First-principles data

compound; space group; theory; result
Y2Pd2Al3; No. 12; r²SCAN; "unscreened plasma energy of free electrons 3.85 eV; least unscreened plasma energy over polarisations 2.90 eV; lowest plasmon 13.86 eV; plasmonic quality −ε1/ε2 at 633 nm 0.36; sunlight absorbed by an opaque piece 39 %; daylight through a 10 nm film 32 %"
VRuRhZn; No. 216; r²SCAN; "unscreened plasma energy of free electrons 1.78 eV; lowest plasmon 15.03 eV; sunlight absorbed by an opaque piece 36 %; daylight through a 10 nm film 7 %; mean interband ε2 from 800 to 2500 nm 35"
Pd6Si; No. 63; r²SCAN; "unscreened plasma energy of free electrons 3.54 eV; least unscreened plasma energy over polarisations 3.11 eV; plasmonic quality −ε1/ε2 at 633 nm 0.37; sunlight absorbed by an opaque piece 37 %; daylight through a 10 nm film 24 %; width of hyperbolic range 0.00 eV"
RuSn; No. 221; r²SCAN; "unscreened plasma energy of free electrons 3.97 eV; lowest plasmon 18.40 eV; sunlight absorbed by an opaque piece 45 %; daylight through a 10 nm film 23 %; mean interband ε2 from 800 to 2500 nm 26"
Sr2Ag2Al; C2/m; r²SCAN; "unscreened plasma energy of free electrons 2.99 eV; least unscreened plasma energy over polarisations 2.30 eV; lowest plasmon 8.88 eV; plasmonic quality −ε1/ε2 at 633 nm 0.74; sunlight absorbed by an opaque piece 34 %; daylight through a 10 nm film 36 %"
Y3NiIn3Si2; P-62m; r²SCAN; "unscreened plasma energy of free electrons 3.27 eV; least unscreened plasma energy over polarisations 2.87 eV; lowest plasmon 13.82 eV; sunlight absorbed by an opaque piece 48 %; daylight through a 10 nm film 20 %; width of hyperbolic range 0.00 eV"
Sc3Ni2IrSn3; P-62m; r²SCAN; "unscreened plasma energy of free electrons 3.18 eV; least unscreened plasma energy over polarisations 1.71 eV; lowest plasmon 10.92 eV; sunlight absorbed by an opaque piece 49 %; daylight through a 10 nm film 18 %; width of hyperbolic range 0.36 eV"
BaSrIn2; No. 123; r²SCAN; "unscreened plasma energy of free electrons 4.53 eV; least unscreened plasma energy over polarisations 3.21 eV; lowest plasmon 9.57 eV; plasmonic quality −ε1/ε2 at 633 nm 0.33; sunlight absorbed by an opaque piece 38 %; daylight through a 10 nm film 32 %"
AgIn4Sn4; No. 121; r²SCAN; "unscreened plasma energy of free electrons 6.60 eV; lowest plasmon 12.14 eV; plasmonic quality −ε1/ε2 at 633 nm 1.6; sunlight absorbed by an opaque piece 17 %; daylight through a 10 nm film 17 %; width of hyperbolic range 0.00 eV"
Hf3Pt2Al4; No. 12; r²SCAN; "unscreened plasma energy of free electrons 3.14 eV; least unscreened plasma energy over polarisations 2.71 eV; lowest plasmon 18.03 eV; sunlight absorbed by an opaque piece 46 %; daylight through a 10 nm film 25 %; width of hyperbolic range 0.00 eV"
MgAu4Zn3; P4/mmm; r²SCAN; "unscreened plasma energy of free electrons 8.79 eV; least unscreened plasma energy over polarisations 8.55 eV; plasmonic quality −ε1/ε2 at 633 nm 0.94; sunlight absorbed by an opaque piece 18 %; daylight through a 10 nm film 21 %; width of hyperbolic range 0.00 eV"
MgPtGa4; Cmcm; r²SCAN; "unscreened plasma energy of free electrons 5.43 eV; least unscreened plasma energy over polarisations 4.46 eV; lowest plasmon 14.89 eV; plasmonic quality −ε1/ε2 at 633 nm 0.21; sunlight absorbed by an opaque piece 29 %; daylight through a 10 nm film 13 %"
Nb3IrPt2; No. 123; r²SCAN; "unscreened plasma energy of free electrons 6.25 eV; least unscreened plasma energy over polarisations 4.69 eV; lowest plasmon 13.52 eV; plasmonic quality −ε1/ε2 at 633 nm 0.09; sunlight absorbed by an opaque piece 36 %; daylight through a 10 nm film 15 %"
HfTiPd4Zn2; P4/mmm; r²SCAN; "unscreened plasma energy of free electrons 4.80 eV; lowest plasmon 12.93 eV; plasmonic quality −ε1/ε2 at 633 nm 0.15; sunlight absorbed by an opaque piece 42 %; daylight through a 10 nm film 37 %; width of hyperbolic range 0.00 eV"
RhAu3Zn7; No. 63; r²SCAN; "unscreened plasma energy of free electrons 5.81 eV; least unscreened plasma energy over polarisations 5.54 eV; lowest plasmon 11.69 eV; plasmonic quality −ε1/ε2 at 633 nm 0.95; sunlight absorbed by an opaque piece 25 %; daylight through a 10 nm film 26 %"
V3Ru4Ga; No. 47; r²SCAN; "unscreened plasma energy of free electrons 3.98 eV; least unscreened plasma energy over polarisations 2.36 eV; lowest plasmon 15.53 eV; sunlight absorbed by an opaque piece 39 %; daylight through a 10 nm film 10 %; width of hyperbolic range 0.00 eV"
V4SnGeN2; No. 187; r²SCAN; "unscreened plasma energy of free electrons 3.31 eV; least unscreened plasma energy over polarisations 1.91 eV; lowest plasmon 16.60 eV; plasmonic quality −ε1/ε2 at 633 nm 0.07; sunlight absorbed by an opaque piece 44 %; daylight through a 10 nm film 27 %"
Zr2TaAu; Pmmm; r²SCAN; "unscreened plasma energy of free electrons 4.85 eV; least unscreened plasma energy over polarisations 4.34 eV; lowest plasmon 16.47 eV; plasmonic quality −ε1/ε2 at 633 nm 0.21; sunlight absorbed by an opaque piece 38 %; daylight through a 10 nm film 22 %"
Ca2Pd4Zn5; No. 69; r²SCAN; "unscreened plasma energy of free electrons 4.19 eV; least unscreened plasma energy over polarisations 3.05 eV; lowest plasmon 6.90 eV; plasmonic quality −ε1/ε2 at 633 nm 1.0; sunlight absorbed by an opaque piece 34 %; daylight through a 10 nm film 39 %"
Ta5Mo2; No. 12; r²SCAN; "unscreened plasma energy of free electrons 6.13 eV; least unscreened plasma energy over polarisations 4.82 eV; plasmonic quality −ε1/ε2 at 633 nm 0.02; sunlight absorbed by an opaque piece 36 %; daylight through a 10 nm film 22 %; mean interband ε2 from 800 to 2500 nm 39"
Ni8ZnP2; P-1; r²SCAN; "unscreened plasma energy of free electrons 3.29 eV; least unscreened plasma energy over polarisations 2.70 eV; lowest plasmon 18.95 eV; plasmonic quality −ε1/ε2 at 633 nm 0.26; sunlight absorbed by an opaque piece 40 %; daylight through a 10 nm film 28 %"
Y2AuSi3; No. 69; r²SCAN; "unscreened plasma energy of free electrons 2.96 eV; least unscreened plasma energy over polarisations 2.86 eV; lowest plasmon 15.60 eV; sunlight absorbed by an opaque piece 49 %; daylight through a 10 nm film 21 %; width of hyperbolic range 0.00 eV"
VMoNi; No. 129; r²SCAN; "unscreened plasma energy of free electrons 4.44 eV; least unscreened plasma energy over polarisations 4.21 eV; lowest plasmon 12.47 eV; sunlight absorbed by an opaque piece 35 %; daylight through a 10 nm film 10 %; width of hyperbolic range 0.00 eV"
Ca2In5Bi5; No. 12; r²SCAN+rVV10; "unscreened plasma energy of free electrons 3.07 eV; least unscreened plasma energy over polarisations 1.89 eV; lowest plasmon 11.93 eV; plasmonic quality −ε1/ε2 at 633 nm 0.26; sunlight absorbed by an opaque piece 33 %; daylight through a 10 nm film 17 %"